Y4Ni3Bi8 (P-4m2) by r2SCAN+rVV10 -> resistivity times mean free path along worst axis 89.6 ×10⁻¹⁶ Ω m²